{"compound": "the reaction CHCHCHCHC* → CHCHC* + C2H2* on Mo(321)", "method": "r2SCAN+rVV10//rev-vdW-DF2", "remark": "the same calculation in rev-vdW-DF2 missed its lab check", "forward activation barrier from the adsorbed reactant [eV]": 0.81}
{"compound": "decomposition of the NH adsorbate to H and N adatoms on rhodium (211)", "method": "r2SCAN+rVV10//rev-vdW-DF2", "remark": "the same calculation in rev-vdW-DF2 missed its lab check; the slab's lower magnetic state isn't used", "forward activation barrier from the adsorbed reactant [eV]": 1.08}
{"compound": "N2O* dissociation to N2* + O* at the (111) surface of copper", "method": "rev-vdW-DF2", "remark": "this method missed its lab check; the saddle is mainly another motion than the bond's breaking", "forward activation barrier from the adsorbed reactant [eV]": 0.28, "transition-state energy relative to the gas-phase reactant [eV]": 0.13}
{"compound": "the reaction Hf(N(CH3)2)2(NH)* → Hf(N(CH3)2)2N* + H* on Hf/N-terminated HfN(100)", "method": "RPBE//rev-vdW-DF2", "remark": "the program warned about an electronic state", "forward activation barrier from the adsorbed reactant [eV]": 1.41}
{"compound": "decomposition of adsorbed Al(N(CH3)2)(C2H5) to adsorbed Al(C2H5) and N(CH3)2 fragments on the Al-terminated (110) surface of γ-TiAl", "method": "r2SCAN+rVV10//rev-vdW-DF2", "remark": "the same calculation in rev-vdW-DF2 missed its lab check; the slab's lower magnetic state isn't used", "forward activation barrier from the adsorbed reactant [eV]": 0.80}
{"compound": "SiHF* → SiF* + H* on the Mo/Si-terminated (110) surface of tetragonal MoSi2", "method": "r2SCAN+rVV10//rev-vdW-DF2", "remark": "the same calculation in rev-vdW-DF2 missed its lab check", "forward activation barrier from the adsorbed reactant [eV]": 0.74}
{"compound": "dissociation of adsorbed CH3C(O)CHCC into CH2C(O)CHCC* and H* on Si-terminated CoSi2(111)", "method": "rev-vdW-DF2", "remark": "this method missed its lab check; the surface itself rearranges", "forward activation barrier from the adsorbed reactant [eV]": 1.33}
{"compound": "dissociation of adsorbed SiFCH3 into SiCH3* and F* on Si-terminated Mo3Si(110)", "method": "optB88-vdW//rev-vdW-DF2", "remark": "the same calculation in rev-vdW-DF2 missed its lab check", "forward activation barrier from the adsorbed reactant [eV]": 0.52}
{"compound": "surface reaction CH3CO_ads → CH3_ads + CO_ads on Ru(0001) with an O precoverage of 13.8 × 10¹⁴ atoms/cm²", "system": "slab cell with a surface area of 1.02 nm²", "method": "RPBE//rev-vdW-DF2", "remark": "the layer rearranges into a higher form than its reference, and a lower one may exist", "forward activation barrier from the adsorbed reactant [eV]": 1.31, "activation energy of the reverse reaction from the separately adsorbed products [eV]": 0.57, "TS energy shift, covered minus clean surface, gas-referenced [eV]": 1.94}
{"compound": "the reaction cyclo[CH(SiI3)CHCHCHCH]* → cyclo[CH(SiI2)CHCHCHCH]* + I* on Ni-terminated δ-Ni2Si(100) (axes b < a < c)", "method": "RPBE//rev-vdW-DF2", "forward activation barrier from the adsorbed reactant [eV]": 0.10, "transition-state energy relative to the gas-phase reactant [eV]": -0.53}
{"compound": "the reaction CHNH* → CH* + NH* on Si-terminated C54-TiSi2(111)", "method": "rev-vdW-DF2", "remark": "this method missed its lab check; the surface itself rearranges", "forward activation barrier from the adsorbed reactant [eV]": 1.02}
{"compound": "the reaction SiH2F2* → SiH2F* + F* on Si-terminated tetragonal WSi2(112)", "method": "rev-vdW-DF2", "remark": "this method missed its lab check", "forward activation barrier from the adsorbed reactant [eV]": 0.54, "transition-state energy relative to the gas-phase reactant [eV]": 0.29}
{"compound": "P2* dissociation into 2 P* on the Al/Co-terminated CoAl(110) surface", "method": "r2SCAN+rVV10//rev-vdW-DF2", "remark": "the same calculation in rev-vdW-DF2 missed its lab check; the saddle has no imaginary mode on a rigid slab; the slab's lower magnetic state isn't used", "forward activation barrier from the adsorbed reactant [eV]": 0.27}
{"compound": "Al(acac)I* → AlI* + acac* on the Al/Rh-terminated RhAl(110) surface", "system": "acac: acetylacetonate", "method": "rev-vdW-DF2", "remark": "this method missed its lab check; a pose with a barely broken bond is lower", "forward activation barrier from the adsorbed reactant [eV]": 1.71}
{"compound": "Ir(CH2CHCH2)3* → Ir(CH2CHCH2)2* + CH2CHCH2* on Ir(111)", "method": "r2SCAN+rVV10//rev-vdW-DF2", "remark": "the same calculation in rev-vdW-DF2 missed its lab check; only an estimate, as no saddle converged", "forward activation barrier from the adsorbed reactant [eV]": 0.01, "transition-state energy relative to the gas-phase reactant [eV]": -1.70}
{"compound": "reaction Al(CH3)3* → Al(CH3)2* + CH3* on Al/Ni-terminated NiAl(110) precovered with 4.3 CO per nm²", "system": "slab cell with a surface area of 0.94 nm²", "method": "r2SCAN+rVV10//rev-vdW-DF2", "remark": "the same calculation in rev-vdW-DF2 missed its lab check on clean surfaces' barriers", "forward activation barrier from the adsorbed reactant [eV]": 0.12, "transition-state energy relative to the gas-phase reactant [eV]": -1.00, "TS energy shift, covered minus clean surface, gas-referenced [eV]": 0.02}
{"compound": "splitting of adsorbed CH3CH into adsorbed CH2CH and one hydrogen adatom on the silicon-terminated (210) face of TiSi (axis lengths b < c < a)", "method": "r2SCAN+rVV10//rev-vdW-DF2", "remark": "the same calculation in rev-vdW-DF2 missed its lab check", "forward activation barrier from the adsorbed reactant [eV]": 0.68}
{"compound": "dissociation of AlH(N(CH3)2)* into Al(N(CH3)2)* and H* on Al/Ir-terminated IrAl(110)", "method": "optB88-vdW//rev-vdW-DF2", "remark": "the same calculation in rev-vdW-DF2 missed its lab check; a bond is so stretched that an adsorbate may be little more than its pieces", "forward activation barrier from the adsorbed reactant [eV]": 0.17}
{"compound": "reaction Si2* → 2 Si* on Ni/Si-terminated NiSi(111)", "method": "optB88-vdW//rev-vdW-DF2", "remark": "the same calculation in rev-vdW-DF2 missed its lab check; an adsorbate's atoms are at most weakly bonded to each other; the barrier may be far too high, as the path may not begin at the reactant's lowest pose", "forward activation barrier from the adsorbed reactant [eV]": 0.66}
{"compound": "NHNH* → NHN* + H* on the N-terminated ε-TaN(10-11) surface", "method": "rev-vdW-DF2", "remark": "this method missed its lab check", "forward activation barrier from the adsorbed reactant [eV]": 1.27, "transition-state energy relative to the gas-phase reactant [eV]": -3.28}
{"compound": "the reaction cyclo[CH(SiH3)CHCHCHCH]* → cyclo[CH(SiH2)CHCHCHCH]* + H* on Si-terminated PtSi(011) (axes b < a < c)", "method": "rev-vdW-DF2", "remark": "this method missed its lab check; DFT didn't follow the whole path", "forward activation barrier from the adsorbed reactant [eV]": 0.46, "transition-state energy relative to the gas-phase reactant [eV]": -1.55}
{"compound": "CH2C* dissociation to CHC* + H* over the Ru/Si-terminated CsCl-type RuSi(110) slab", "method": "RPBE//rev-vdW-DF2", "forward activation barrier from the adsorbed reactant [eV]": 1.51}
{"compound": "the reaction Ti(N(CH3)2)3* → Ti(N(CH3)2)2* + N(CH3)2* on Al-terminated Al3Ti(110)", "method": "RPBE//rev-vdW-DF2", "remark": "the program warned about an electronic state", "forward activation barrier from the adsorbed reactant [eV]": 1.17}
{"compound": "surface reaction Ti(NH2)F2_ads → Ti(NH2)F_ads + F_ads on TiN(100), N/Ti termination", "method": "optB88-vdW//rev-vdW-DF2", "remark": "the same calculation in rev-vdW-DF2 missed its lab check", "forward activation barrier from the adsorbed reactant [eV]": 1.34}